DFT results

Crystal & Space group & Case & Method & Remark & Result \\
\hline
aqueous [VF$_{3}$(H$_{2}$O)$_{3}$]⁺ ion & - & octahedral, one unpaired electron & B3LYP-D4/C-PCM with no outer waters & - & shortest bonded V–F distance 1.758 Å; length of the longest vanadium–fluorine bond 1.780 Å; distance from V to the nearest coordinated water oxygen 2.012 Å; largest V–O$_{w}$ bond distance 2.110 Å \\
BN & F-43m & As on B's site, charge +2, no free-carrier scattering, 1e20 defects/cm³ & PBEsol (partly with r2SCAN force constants) + T-matrix and Boltzmann transport & the same calculation in r2SCAN missed its lab check on dopants that give free carriers; from a small supercell, whose images affect the defect strongly & mean phonon-defect scattering rate τ⁻¹ at 3 THz from the mass perturbation V$_{M}$ alone 0.79 ns⁻¹; mean phonon-defect scattering rate τ⁻¹ at 4 THz from the mass perturbation V$_{M}$ alone 3.3 ns⁻¹; mean phonon-defect scattering rate τ⁻¹ at 6 THz from the mass perturbation V$_{M}$ alone 45 ns⁻¹; mean phonon-defect scattering rate τ⁻¹ at 8 THz from the mass perturbation V$_{M}$ alone 500 ns⁻¹; mean phonon-defect scattering rate τ⁻¹ at 12 THz from the mass perturbation V$_{M}$ alone 94 ns⁻¹; mean phonon-defect scattering rate τ⁻¹ at 16 THz from the mass perturbation V$_{M}$ alone 66 ns⁻¹ \\
reaction cod* → cyclo[CH2CH2CHCHCH2CHCHCH]* + H* on Al/Ir-terminated IrAl(110) & - & cod: 1,5-cyclooctadiene & rev-vdW-DF2 & not checked against measurements & surface reaction energy ΔE, each adsorbate in its own cell -0.01 eV \\
B-Ta$_{2}$O$_{5}$ & - & Cu$_\text{Ta}$ & DD-RSH-CAM & the carriers may be the host's own; a charge may not be stable; a further charge may be stable; this method missed its lab check & maximum stable charge state, q$_{max}$ 4 e \\
gas-phase reaction SiH3(OMe) → SiH4 + HCHO & - & - & ωB97M-V//PBE0-D3(BJ) & not checked against measurements & Δ‡H at 298 K (one step) 307.3 kJ/mol; ΔG^‡ for one step at 298 K, 1 bar 310 kJ/mol; ΔG^‡ for one step at 500 K, 1 bar 312 kJ/mol; ΔG^‡ for one step at 700 K, 1 bar 314 kJ/mol \\
gas-phase dissociation GeCl4(NHMe2)⁺ (in loosely held pieces) → GeCl4 + HNMe2⁺ & - & - & ωB97M-V//ωB97X-D3(BJ) & not checked against measurements & energy of dissociation at 0 K 0.38 eV \\
Ru (0001), bare & - & tricarbonyl(2,3-dimethylbutadiene)ruthenium adsorbed on a full inhibitor layer of (dimethylamino)trimethylsilane (bound by SiMe3(NMe2) → SiC5H14N* + ½ H2; 1.9 per nm²), lateral cell area: 1.57 nm² & r2SCAN+rVV10 & not checked against measurements; it binds more strongly between the inhibitors & adsorption energy for molecular (undissociated) adsorption, negative if favourable -0.56 eV \\
bare (001) surface of C54-TiSi$_{2}$ & - & C atom (in C3H9Si; bonded to 3 H and Si; one of 2 alike) of reacted SiHMe3 (split into C3H9Si (on Si and Ti) and H (on Si and Ti)), surface coverage 0.64 nm⁻² & RPBE ΔSCF on r2SCAN+rVV10 geometries & its lab check passed, but had no case like this; the thin slab distorts; the surface is metastable, as it has a lower form; other products may be lower & Fermi-referenced C 1s XPS binding energy calibrated to a single measured peak 284.46 eV \\
amorphous TiO$_{2}$ surface with an OH density of 4.1 nm⁻² & - & reaction Mo(MeCp)(CO)2(NO) → Mo(MeCp)(CO)(NO)* + CO (Mo(MeCp)(CO)2(NO) = dicarbonyl(methylcyclopentadienyl)(nitrosyl)molybdenum), lateral cell area: 1.46 nm² & optB88-vdW//r2SCAN+rVV10 & not checked against measurements; one patch of a glass that a learned potential made & reaction energy before product desorption, relative to the separated reactants 0.18 eV; reaction energy from the separated reactants to the separated products 0.34 eV; overall energy change from isolated reactants to isolated products (with annealing of the surface) 0.18 eV; product desorption energy 0.15 eV \\
freestanding HfO$_{2}$ membrane with ($\bar{1}$11) faces and 5 cation layers, derived from the monoclinic P21/c polymorph & - & 3 H$_{2}$O adsorbed on each surface per 44 Å² cell & PBEsol on r2SCAN+rVV10 geometries & not checked against measurements & ΔE vs. bulk m-phase (P21/c) and free H$_{2}$O at 0 K -55.0 meV per cation \\
clean (100) surface of silicon with p(2×2) ordering of buckled dimers & - & surface Si atom (bonded to 3 Si, and to Mo of the adsorbate; 0.1 Å below the adsorbate-free surface's top heavy atom) beside reacted Mo(CO)6 (split into C5MoO5 (on Si) and CO (on Si)), surface coverage 0.85 nm⁻² & r2SCAN on r2SCAN+rVV10 geometries & other products may be lower & atoms-in-molecules (AIM) charge on Si in the ground state 0.21 e; final-state Bader charge of Si, including the core-hole charge -1.07 e \\
ionizing collision of an electron with a free YCl$_{2}$Br molecule producing YClBr + Cl⁺ + 2e & - & - & CCSD(T)//ωB97X-D3(BJ) & not checked against measurements & thermochemical threshold E$_{th}$(0 K) 18.21 eV \\
La on Al's site in a stack of amorphous Al$_{2}$O$_{3}$ between Mo(110) electrodes & - & site 2.7 Å from the electrode's outer plane (interface 1), 4 O neighbours, 8.9×10¹³ /cm² & r2SCAN meta-GGA & one site in one model; includes a wider rearrangement of the stack; not checked against measurements & formation energy at the electrode's Fermi level (against double hcp La and fcc Al) -0.39 eV \\
dissociation of adsorbed Ta(CH$_{3}$O)$_{3}$ into adsorbed Ta(CH$_{3}$O)$_{2}$ and CH$_{3}$O on the Si-terminated TaSi$_{2}$(10$\bar{1}$2) surface & - & - & harmonic transition-state theory on RPBE//rev-vdW-DF2 & the surface itself rearranges; only an estimate, as no saddle converged & log10 k$_{f}$(200 °C) in s⁻¹ 4.8; log10 k$_{f}$(300 °C) in s⁻¹ 6.3; log10 k$_{f}$(400 °C) in s⁻¹ 7.3; log10 of the site-normalized backward rate constant in s⁻¹ at unit coverages, 300 °C 1.1 \\
Y$_{3}$Al$_{5}$O$_{12}$ garnet & - & Zn$_\text{i}$ & DD-RSH-CAM & - & shortest Zn–O bond length, q = +2 1.82 Å; shortest Zn–O bond length, q = +1 1.84 Å; shortest Zn–O bond length, q = 0 1.95 Å \\
reaction Cu(dmap)* + H* → Cu* + Hdmap* on Cu(111) & - & Hdmap: 1-dimethylamino-2-propanol, dmap: 1-dimethylamino-2-propoxide & rev-vdW-DF2 & this method puts whole depositions too far uphill & surface reaction energy ΔE, each adsorbate in its own cell 0.57 eV \\